rVV10 predicts that Co$_{2}$AsTe$_{2}$ [P6$_{3}$/mmc, hexagonal] has a calculated band gap E$_{g}$ of 0.00 eV. r2SCAN+D3(BJ)-ATM gives an α-Rb$_{2}$Te(010) slab (11.0-Å-thick slab) a surface energy γ of 0.29 J/m². HSEsol gives niobium molybdenum silicide (NbMo$_{2}$Si$_{6}$) [C222, orthorhombic] a density of states within about 0.4 eV of the Fermi energy of 0.219 states/eV per atom. r²SCAN gives the (100) facet of magnesium iridium silicide (Mg$_{2}$IrSi$_{2}$) [P4/mbm, tetragonal] (15.5-Å-thick slab) a density of states within about 0.2 eV of the Fermi energy of 0.360 states/eV per atom. HSE predicts that a (100) film of Y2IrSi2 (about 13 Å thick (on the ordered crystal's own axes)) has a density of states within about 0.2 eV of the Fermi energy of 0.474 states/eV per atom. LDA gives the (100) facet of calcium magnesium phosphide (CaMgP) [I4/mmm, tetragonal] (8.2-Å-thick slab) a conduction band minimum below the vacuum level of 3.31 eV. r²SCAN predicts that a neutral O vacancy in Sr2TiOsO6 [Fm-3m] (40-atom cell) has an avg. 1NN radial relaxation around the defect (+ outward, − inward) of -0.078 Å and a maximum host-atom displacement of 0.209 Å. r2SCAN+SOC predicts that the (010) surface of PuCoC2 [Amm2] (4.5 Å film) (remark: doubtful) has a WF of 3.69 eV. r²SCAN predicts that a neutral Sr vacancy (14-fold site) in Sr3Ga8 [P-1] (44-atom cell, Ga-rich) has an energy of formation of 1.22 eV. GGA-PBEsol predicts that silver fluoride (AgF$_{3}$) [Pnma, orthorhombic] has a calculated band gap E$_{g}$ of 0.00 eV. LDA predicts that Y2CBr2 [R-3m] has a calculated band gap E$_{g}$ of 0.77 eV. PET-MAD-S 1.6+D3(BJ) (machine-learned potential) gives Zn2HgIn3P3S3 [Cm] a volume per atom of 23.4 Å^3/atom. HSE predicts that P substituting for O in ZnAl2O4 spinel [Fd-3m] (1 in 16) has a ΔE$_{sub}$ of 8.93 eV. vdW-DF3-opt1 predicts that a L12 TaRh$_{3}$(111) slab (13.3-Å-thick slab) (remark: doubtful: it includes the strain energy of another functional's geometry) has a surface energy γ of 2.80 J/m². rev-vdW-DF2 predicts that ZrSe2Cl2 [C2/m] has a volume per atom of 24.6 Å^3/atom. optB88-vdW predicts that the $\mathrm{W_{Zr}}$ defect (15-fold site) in Zr-Pd-Zn compound Zr$_{3}$Pd$_{2}$Zn$_{7}$ [C2/m, monoclinic] (1 of 9 replaced) has a density of states within about 0.4 eV of the Fermi energy of 0.750 states/eV per atom. WC gives the (100) surface of BaAg2Al2 [P4/nmm] (4.6 Å film) a WF of 2.50 eV. HSE gives the (100) surface of Ni4Au2Sn7 [C2/m] (13.2 Å film) a density of states within about 0.2 eV of the Fermi energy of 0.356 states/eV per atom. HISS predicts that the $\mathrm{Cu_{Ti}}^{0}$ defect in Ti-Rh-Cu compound TiRhCu [I4mm, tetragonal] (supercell size: 27 atoms) has a density of states within about 0.4 eV of the Fermi energy of 0.271 states/eV per atom. HSE gives the (10$\bar{1}$0) facet of lanthanum palladium gallium germanide (La$_{3}$PdGa$_{3}$Ge$_{2}$) [P$\bar{6}$2m, hexagonal] (6.3-Å-thick slab) (remark: doubtful: it includes the strain energy of another functional's geometry) a surface energy γ of 0.89 J/m². GGA-PBEsol predicts that the Zr-Au-Al-Ga compound Zr$_{2}$Au$_{2}$AlGa [P$\bar{4}$m2, tetragonal] has a B$_{0}$ of 129 GPa. optPBE-vdW gives the $\mathrm{Bi_{Ge}}$ defect in Cu$_{2}$GeS$_{3}$ [Imm2, orthorhombic] (1 of 5 replaced) (remark: doubtful: it includes the strain energy of another functional's geometry) a ΔE$_{sub}$ of 0.48 eV. TM gives the Ni-Sn compound NiSn$_{2}$ [Pnma, orthorhombic] (remark: doubtful: it includes the strain energy of another functional's geometry) an enthalpy of formation of -0.26 eV per atom. WC predicts that the $\mathrm{In_{La}}^{0}$ defect (18-fold site) in La-Au-In compound La$_{3}$Au$_{8}$In$_{3}$ [C2/m, monoclinic] (28-atom simulation cell, with respect to the elemental phases) (remark: doubtful: it includes the strain energy of another functional's geometry) has an energy of formation of 2.60 eV.